crystal & symmetry & case & functional & result \\
\hline
TaAgAu4 & P4/mmm & - & DFT (r2SCAN) & ε$_2$ at 3 eV excluding the intraband (Drude) term 12; ε$_2$ at 5 eV excluding the intraband (Drude) term 6.1 \\
LaCuO$_3$ & P2$_1$/c & - & DFT (r2SCAN) & density-of-states mass of conduction electrons 12 mₑ; conduction band effective density of states N$_c$ at 300 K 1e+21 per cm³; energy of the next conduction band above the lowest one 0.00 eV; m$_h$* 3.6 mₑ; hole DOS effective mass 7.9 mₑ; effective density of states in the valence band at 300 K 5.5e+20 per cm³ \\
Mn8O13F3 & P1 & - & r2SCAN+U & closest Mn–O contact distance 1.81 Å; closest Mn–F contact distance 1.97 Å \\
Sn$_5$PSe$_4$ & I4/mmm & - & r2SCAN+rVV10 & 450 nm reflectance 68 %; 550 nm reflectance 66 %; 633 nm reflectance 61 %; 650 nm reflectance 60 % \\
SrPmAgS$_3$ & P2$_1$/m & - & DFT (r2SCAN) & electron effective mass along the b axis 0.33 mₑ; effective mass of electrons at an angle of 3° to the crystallographic a axis 0.42 mₑ; electron effective mass in a direction tilted 3 degrees from the perpendicular to the ab plane 2.8 mₑ \\
RbAcSnS$_3$ & P2$_1$/m & - & r2SCAN with spin–orbit coupling & spin splitting of the valence band 0.00 meV; linear spin-splitting coefficient for holes 0.00 eV Å; spin splitting Δ$_{CB}$ 0.00 meV; spin-splitting coefficient α$_{CB}$ 0.00 eV Å \\
MoNiPt$_2$ & Pmmm & - & DFT (r2SCAN) & ρ × λ (worst axis) 10.5 ×10⁻¹⁶ Ω m² \\
Mg5RhAg & P4/mmm & - & DFT (r2SCAN) & 450 nm reflectance 65 %; 550 nm reflectance 63 %; 633 nm reflectance 72 %; 650 nm reflectance 73 % \\
Sr4SnS5 & I4 & - & r2SCAN+rVV10 & principal EFG component V$_{zz}$ at the Sr site 1.10 ×10²¹ V/m²; asymmetry parameter of the electric field gradient at Sr 0.39; unsigned quadrupole coupling constant (QCC) of Sr 8.11 MHz; highest pure quadrupole resonance frequency of strontium 1.34 MHz; principal EFG component V$_{zz}$ at the Sn site -16.4 ×10²¹ V/m²; asymmetry parameter of the electric field gradient at Sn 0.00 \\
Y$_2$RuZn$_2$ & C2/m & recoil-free γ-ray resonance absorption by ruthenium-99 & DFT (r2SCAN) & Ru Mössbauer isomer shift with respect to ruthenium metal -0.01 mm/s; quadrupolar coupling constant at the Ru nucleus -0.54 mm/s; principal EFG component V$_{zz}$ at the Ru site -6.94 ×10²¹ V/m²; asymmetry parameter of the electric field gradient at Ru 0.26 \\
Al$_2$V$_2$O$_7$ & C2/c & - & r2SCAN+U & unsigned quadrupole coupling constant (QCC) of V 6.83 MHz; highest pure quadrupole resonance frequency of vanadium 1.41 MHz \\
Ta3TeBr7 & Cm & - & r2SCAN+rVV10 shifted to the HSE06 gap & refractive index n for 589 nm light polarised at 63° to the c axis 2.45; refractive index n$_b$ at 589 nm 2.48; refractive index n at 22° from [100] (λ = 589 nm) 2.50 \\